{"formula": "polar orthorhombic (Pca21) Hf0.5Zr0.5O2 with Zn on 3.12% of the cation sites and compensating vacancies on 1.56% of the O sites", "case": "(111) film at +2% biaxial strain, one quasi-random Zr16Hf15ZnO63 cell, single domain, axis 1 the long one and 3 along the polarization as counted from fluorite", "xc": "r2SCAN+rVV10", "remark": "not checked against measurements", "piezoelectric coefficient e33 [C/m²]": -1.25, "piezoelectric coefficient e31 [C/m²]": -2.28, "piezoelectric coefficient e32 [C/m²]": -1.82, "piezoelectric coefficient e15 [C/m²]": -0.31, "piezoelectric coefficient e24 [C/m²]": 0.70}
{"formula": "monoclinic HfO2 (P21/c) alloyed with Sn at 6.25% of the metal sites", "case": "clamped to the polar phase's (001) plane at +2% biaxial strain, in its own lowest orientation, one quasi-random Hf30Sn2O64 cell", "xc": "HSE06 on r2SCAN+rVV10 geometries", "remark": "not checked against measurements", "offset of the highest occupied level from that of the polar Pca2_1 film, aligned at the anions [eV]": 0.09, "E_CBM − E_CBM(polar Pca21 film), aligned at the anions [eV]": -0.09}
{"formula": "MgZnO2 (Pmc21) with Ta on 6.25% of the Mg sites (1.3×10²¹ cm⁻³)", "case": "ordered alloy, periodic array of neutral dopants, at the undoped r2SCAN lattice, site symmetry 1, no spin-orbit coupling", "xc": "HSE06 on r2SCAN geometries", "remark": "this method missed its lab check; another form is close in energy, and other methods may prefer it", "calculated bandgap shift upon doping, measured between the host-like band edges [eV]": 0.369}
{"formula": "rutile tin dioxide", "case": "substitutional niobium impurity at the tin site complexed with a substitutional zinc impurity at the tin site, charge +1, spin 1, about C1 symmetry", "xc": "PBEsol on HSE06 geometries", "remark": "not a gapped ground state in this method", "total net spin on niobium atoms [electrons]": 0.00, "total net spin on oxygen atoms [electrons]": 2.04, "total net spin on tin atoms [electrons]": -0.05, "total net spin on zinc atoms [electrons]": 0.01}
{"formula": "amorphous oxide with a metal composition of In:Ga:Zn = 4:1:1", "case": "O atom (bonded to 4 In; 2.61 Å from the defect) at an O vacancy holding two H (charge 0; as two H on metals; the missing O was bonded to 3 In and 1 Zn; nearest metals In at 2.2 Å, Zn at 2.2 Å, In at 2.3 Å, In at 2.5 Å and Ga at 3.2 Å)", "xc": "DFT (r2SCAN)", "remark": "not checked against measurements; a learned potential made the glass; with the core hole its sign may differ", "initial-state O 1s core-level binding energy shift relative to the O average in the defect-free film [eV]": -0.01, "initial-state O 1s core-level binding energy shift relative to the same atom in the defect-free structure [eV]": 0.00}
{"formula": "polar orthorhombic (Pca21) Hf0.25Zr0.75O2 with Ba on 3.12% of the cation sites and compensating vacancies on 1.56% of the O sites", "case": "stress-free, one quasi-random Zr24Hf7BaO63 cell, uniform polarization reversal with oxygen crossing the cation planes, through Pbcm", "xc": "r2SCAN+rVV10", "mean anion–cation relative displacement [Å]": 0.674, "effective charge of an anion over its travel [e]": -2.04}
{"formula": "SiH3N(CH3)2(ads) on NiSi(111) (Ni/Si-terminated, precovered with Cp at 1.9 × 10¹⁴ cm⁻²)", "case": "1.54 nm² cell", "xc": "rev-vdW-DF2", "remark": "an adsorbed state may be short-lived", "adsorbate net charge from Bader charge analysis [e]": -0.07, "ΔΦ_ads [eV]": -0.25, "top harmonic vibrational frequency of the adsorbed species [1/cm]": 3068}
{"formula": "C on As's site with added H near the interface of Al2O3 on As-terminated In0.5Ga0.5As(001)", "case": "3.8 Å into the In0.5Ga0.5As from interface 1, the upper As-terminated (001) face of In0.5Ga0.5As against Al2O3", "xc": "hybrid DFT (HSE06)", "remark": "one site in one model; not checked against measurements", "E_B for H relative to H_i 9.1 Å into In0.5Ga0.5As (E_F at In0.5Ga0.5As VBM, E_B > 0 bound) [eV]": 1.75, "energy gained by moving H from an interstitial site 9.1 Å into In0.5Ga0.5As to the bound site, E_F at the gap centre of In0.5Ga0.5As [eV]": 1.75, "binding energy (positive if bound) relative to interstitial H 9.1 Å into the In0.5Ga0.5As, Fermi level at the CBM of In0.5Ga0.5As [eV]": 1.75}
{"formula": "ferroelectric o-phase (Pca21) Hf0.5Zr0.5O2 (001) layer between two grounded W (110) contacts", "case": "8 cation planes thick, ordered alloy, bcc W strained to fit the film, abrupt single-domain model, polarization counted from cubic fluorite, with Hf in place of all the outermost cations at its top interface, polarized toward the top interface", "xc": "r2SCAN+rVV10", "remark": "the same calculation in HSE06 missed its lab check", "Φ_n (P pointing away from the interface) [eV]": 1.53, "Schottky barrier for electrons Φ_Bn (P toward the contact) [eV]": 1.99, "Schottky barrier for holes Φ_Bp (P away from the contact) [eV]": 3.09, "Schottky barrier for holes Φ_Bp (P toward the contact) [eV]": 2.63}
{"formula": "amorphous InGaZnO4 generated with a cooling rate of 270 K/ps", "case": "O vacancy holding one H (charge 0; as H on metal; the missing O was bonded to 2 In and 1 Ga; nearest metals In at 2.0 Å, In at 2.1 Å, Ga at 2.2 Å, Ga at 3.4 Å and In at 3.5 Å)", "xc": "hybrid DFT (HSE06)", "remark": "not checked against measurements; a learned potential made the glass; the structure isn't a minimum in HSE06; a separate and much higher structure than the next lower charge's", "relative energy referenced to the average of the two adjacent charge states (if positive, not stable at any Fermi level) [eV]": 2.66}
{"formula": "first transition state for cleavage of the Ge–Si bond in the SiGe cluster model Ge(SiH3)(OH)F-SiH3 by OH⁻ in aqueous solution", "case": "3 further explicit waters, etchant at 1 mol/L, associative path; at this point: Ge-O forms and H transfer", "xc": "ωB97M-V/SMD//B3LYP-D4", "Ge-Si Wiberg bond order (bond to the leaving group)": 0.93, "q_IAO(central Ge) [e]": 0.90, "intrinsic atomic orbital (IAO) charge of the departing silicon [e]": 0.40, "forming-bond Ge–O Wiberg index": 0.25}
{"formula": "EtOH adsorbed on bare Ge(111), with adatoms and rest atoms (2×2)", "case": "coverage 0.60 per nm², intact", "xc": "RPBE-D3//r2SCAN+rVV10", "remark": "the same calculation in r2SCAN+rVV10 missed its lab check", "energy of adsorption, negative when adsorption is favorable [eV]": -0.36}
{"formula": "Zr(NMe2)4 adsorbed on Si(111), with one Cl on each top Si atom", "case": "coverage 0.87 per nm², intact", "xc": "RPBE-D3//r2SCAN+rVV10", "remark": "not checked against measurements; the gap nearly closes, so it's sensitive to the cell and method", "energy of adsorption, negative when adsorption is favorable [eV]": -0.62}
{"formula": "aqueous conversion of [Ce(CH3O3S)(H2O)8]²⁺ (tricapped trigonal prismatic, doublet, ligand bound by 1 sulfuryl O) to [Ce(CH3O3S)(H2O)7]²⁺ (dodecahedral, doublet, ligand bound by 1 sulfuryl O)", "case": "balanced by liquid water; ligand, in any protonation state: methanesulfonate", "xc": "ωB97M-V/SMD//B3LYP-D4 with 12 explicit outer waters and a learned potential's vibrations", "remark": "not checked against measurements; unsure by about 10 kJ/mol", "standard free energy change ΔG° at 25 °C [kJ mol⁻¹]": 9.0}
{"formula": "zinc-blende aluminum arsenide", "case": "substitutional chromium impurity at the aluminum site, charge -1, 4 unpaired electrons, no free-carrier scattering, 1e20 defects/cm³", "xc": "HSE06 (partly with r2SCAN force constants) + T-matrix and Boltzmann transport", "remark": "the same calculation in r2SCAN missed its lab check on dopants that give free carriers; the defect's scattering is probably a little low; leaves out scattering by the defect's spin or reorientation; from a small supercell, whose images affect the defect strongly; the force constants are rough", "lattice thermal conductivity κ_L at 300 K for a boundary mean free path of 20 nm [W/(m K)]": 6.46, "lattice thermal conductivity κ_L at 300 K for a boundary mean free path of 100 nm [W/(m K)]": 11.9, "lattice thermal conductivity κ_L at 300 K for a boundary mean free path of 1000 nm [W/(m K)]": 16.9}
{"formula": "organosilicate glass (SiCOH) with CH3/Si = 1 (Si22C22O33H66 model)", "case": "reaction Si-O + H2S → Si-SH + H-O of one molecule with one Si-O bond, at one 1.63 Å bond picked as typical, with the attacked Si bonded to 3 O and 1 C, and the leaving O to 2 Si at an angle of 133° to the bond", "xc": "r2SCAN+rVV10", "remark": "the glass is a bond-switching model", "change in zero-point energy on forming the prereaction complex from the gas-phase molecule and the empty glass [eV]": 0.08, "zero-point contribution to the energy of reaction (referenced to the isolated molecule and pristine glass) [eV]": 0.13}
{"formula": "breaking of the germanium–germanium bond in GeH(OH)2-GeH3 (a molecular model of germanium) by the HF2⁻ anion with the NH4⁺ cation in water", "case": "3 further explicit waters, etchant at 1 mol/L, its parts already together, associative path", "xc": "ωB97M-V/C-PCM//B3LYP-D4", "remark": "this method missed its lab check", "Gibbs energy ΔG of the post-reactive complex relative to the reactants at infinite separation (25 °C) [kJ mol⁻¹]": -15.9}
{"formula": "monoclinic HfO2", "sg": "P21/c", "case": "Ta on Hf's site next to interstitial H, net spin 0 μB at charge +2 and 1 μB at charge +1, in a metastable form at charge +1", "xc": "DD-r2SCAN", "remark": "one charge is never the lowest (negative U); the pair isn't bound at some charges", "total mass-weighted distortion ΔQ (+2/+1) [amu^½ Å]": 1.34, "largest atomic displacement between the +2 and +1 charge states [Å]": 0.12}
{"formula": "gas-phase abstraction Ni(Me-amd)2 + OH → Ni(CH3NC(CH3)NCH2)(Me-amd) + H2O", "case": "Me-amd: N,N'-dimethylacetamidinate", "xc": "collision theory for hard spheres 5 Å across", "remark": "not checked against measurements; no saddle was found, and the real rate may be far lower", "log10 of an upper bound on the high-pressure-limit rate coefficient in cm³ molecule⁻¹ s⁻¹ at 100 °C": -9.3, "log10 of an upper bound on the high-pressure-limit rate coefficient in cm³ molecule⁻¹ s⁻¹ at 200 °C": -9.2, "log10 of an upper bound on the high-pressure-limit rate coefficient in cm³ molecule⁻¹ s⁻¹ at 300 °C": -9.2, "log10 of an upper bound on the high-pressure-limit rate coefficient in cm³ molecule⁻¹ s⁻¹ at 400 °C": -9.1}
{"formula": "gaseous SiCpMe", "case": "name: (cyclopentadienyl)(methyl)silicon", "xc": "binary-encounter-Bethe (BEB) theory on G0W0 levels//ωB97X-D3(BJ)", "remark": "this method missed its lab check", "peak total electron-impact ionisation cross-section [Å²]": 19.6}
{"formula": "BiSbTe3", "sg": "P2/m, monoclinic", "case": "substitutional selenium impurity at the tellurium site, an ordered alloy, on the 1e site with 2 Sb + 4 Bi neighbours at a mean 3.23 Å", "xc": "DD-RSH-CAM", "remark": "this method missed its lab check", "sole stable charge state [e]": 0.00}
{"formula": "amorphous oxide with a metal composition of In:Ga:Zn = 2:3:1", "case": "H atom (of a hydroxyl; nearest O at 0.983 and 1.67 Å; its O has Ga at 1.90 Å (which has 5 O), In at 2.09 Å (6 O)) at interstitial H (charge +1; as a hydroxyl; nearest metals Ga at 2.5 Å, Ga at 2.6 Å, Ga at 2.6 Å, Zn at 2.7 Å and In at 2.8 Å)", "xc": "DFT (r2SCAN)", "remark": "such values missed their lab check, which had only other elements; a learned potential made the glass", "²H quadrupolar coupling constant (C_Q) [MHz]": 0.224, "quadrupolar asymmetry": 0.08}
{"formula": "γ-InSe (R3m) with 3.12 % of the Se atoms substituted by Br, i.e. 5.3×10²⁰ Br per cm³", "case": "bulk layered crystal, periodic array of neutral dopants, site beside 3 In (in its layer's upper half, along z), at the undoped r2SCAN+rVV10 lattice, site symmetry 3m, no spin-orbit coupling", "xc": "TASK on r2SCAN+rVV10 geometries", "remark": "the same calculation in HSE06 missed its lab check; another form is close in energy, and other methods may prefer it", "ΔE_BM (pristine host, rigid-band model, equal electron density) [eV]": 0.831, "optical effective mass m*_opt from rigidly filling the undoped host's conduction band with as many electrons [m₀]": 0.398, "unscreened ħω_p (undoped host, rigid bands, same electron concentration) [eV]": 1.36}
{"formula": "wurtzite gallium nitride", "sg": "P63mc, hexagonal", "case": "substitutional germanium impurity at the gallium site complexed with a gallium vacancy, net spin 3 μB at charge +1 and 2 μB at charge 0", "xc": "hybrid DFT (HSE06)", "remark": "the spin is unsure; other motions may carry the capture; the carrier moves to other atoms on the way, and a lower barrier may exist; such barriers missed their lab check, and real ones can be far lower", "E_b (Marcus), electron capture, q = +1 [eV]": 1.39}
{"formula": "wurtzite-structure AlN containing 8.33 at.% indium and 8.33 at.% lutetium relative to total cations", "case": "stress-free, one quasi-random Al40In4Lu4N48 cell, uniform polarization reversal through the layered hexagonal structure", "xc": "DFT-PBEsol", "remark": "not checked against measurements", "barrier height for polarization switching [meV per formula unit]": 216.3, "energy of the switched state relative to the initial state, with the dopant sites unchanged [meV per formula unit]": 4.2, "spontaneous polarisation along c, taken as half the switched charge [μC/cm²]": 125.8}
{"formula": "initially bare rutile TiO2(110), after replacing 1.7 O per nm² by S", "case": "reaction O(surface) + H2S(g) → S(surface) + H2O(g), 1.15 nm² cell", "xc": "r2SCAN+rVV10", "remark": "not checked against measurements; sensitive to the slab's thickness", "coverage-averaged reaction energy, 0 → this coverage [eV]": 0.68, "avg. reaction energy, initial coverage 0.9 nm⁻², final coverage as stated [eV]": 0.68}
{"formula": "rearranged form of bare C54-TiSi2(001), after adsorbing 15.3 N per nm²", "case": "1.57 nm² cell", "xc": "rev-vdW-DF2//r2SCAN+rVV10", "remark": "a rebuilt layer, which a real surface needn't reach", "E_vac − E_F [eV]": 4.59, "modification-induced work function change, ΔΦ [eV]": 0.01}
{"formula": "amorphous Ga-Zn oxide (Ga:Zn = 1:5)", "case": "O atom (neighbours Ga at 1.84 Å (which has 4 O), Zn at 1.91 Å (4 O), Zn at 2.02 Å (4 O); 3.53 Å from the defect) at an O vacancy holding one H (charge -1; as H on metal; the missing O was bonded to 4 Zn; nearest metals Zn at 1.6 Å, Zn at 1.8 Å, Zn at 1.8 Å, Zn at 2.5 Å and Zn at 3.4 Å)", "xc": "DFT (r2SCAN)", "remark": "such values missed their lab check; a learned potential made the glass; metals trap two of the electrons, and in HSE06 such forms are almost never as stable as charge +1", "electric quadrupole coupling constant C_Q of the O-17 nucleus [MHz]": -3.01, "quadrupolar asymmetry": 0.82}
{"formula": "OH(a) → H(a) + O(a) on the Rh(211) surface predosed with carbon to a coverage of 7.5 atoms/nm²", "case": "1.07 nm² cell", "xc": "RPBE//rev-vdW-DF2", "remark": "the surface itself rearranges; the search may have missed a lower arrangement of the layer; may include a further rebuilding of the surface", "forward barrier E_a,fwd, referenced to the adsorbed reactant [eV]": 1.40, "reverse activation energy relative to the separately adsorbed products [eV]": 1.16, "transition-state energy relative to that on the clean surface, both referenced to the gas phase [eV]": 0.63}
{"formula": "gas-phase reaction Hf(CH3O)3Cp + Si(OH)(NH2)3 → Hf(OSi(NH2)3)(CH3O)2Cp + CH3OH", "case": "second reactant: a molecular model of a silanol on nitride; surface modeled: silicon nitride", "xc": "ωB97M-V//ωB97X-D3(BJ)", "remark": "not checked against measurements", "Gibbs free energy change for the reaction at 100 °C and 1 bar [kJ mol⁻¹]": -10.3, "Gibbs free energy change for the reaction at 200 °C and 1 bar [kJ mol⁻¹]": -6.8, "Gibbs free energy change for the reaction at 300 °C and 1 bar [kJ mol⁻¹]": -3.2, "Gibbs free energy change for the reaction at 400 °C and 1 bar [kJ mol⁻¹]": 0.5}
{"formula": "ZB gallium arsenide", "case": "substitutional fluorine impurity at the arsenic site, net spin 0 μB at charge +2 and 1 μB at charge +1", "xc": "DD-r2SCAN", "remark": "one charge is never the lowest (negative U); such values missed their lab check", "photon energy of vertical emission on electron capture at charge +2, if radiative [eV]": 0.26, "vertical photoionization energy for electron emission from charge state +1 [eV]": 1.18, "vertical emission energy for recombination of a valence band hole with the defect in charge state +1 [eV]": 0.17, "vertical photoionisation energy for hole release from charge state +2 [eV]": 1.08}
{"formula": "molybdenum phosphide", "sg": "P-6m2, hexagonal", "case": "palladium diffusion by exchange with a vacancy, on P's site, paired with a vacancy of P, rich limits set by the pure elements or spontaneous vacancies, ignoring other compounds", "xc": "RPBE on r2SCAN geometries", "remark": "the same calculation in r2SCAN missed its lab check; diffusion in real samples may be far faster", "activation energy of diffusion with equilibrium vacancies, Mo-rich [eV]": 3.10, "activation energy of diffusion with equilibrium vacancies, P-rich [eV]": 4.36}